Calculated properties

hexagonal Pd2InSb in P-6m2, hexagonal, Mg substitutional on In (MgIn), on 1 of 8 sublattice sites by DFT-PBEsol => density of states within about 0.4 eV of the Fermi energy 0.461 states/eV per atom
monoclinic Ga2AlP3 in C2, monoclinic, (100) surface plane, 5.8 Å thick film by DFT (r2SCAN) => computed minimum vertical band gap 0.785 eV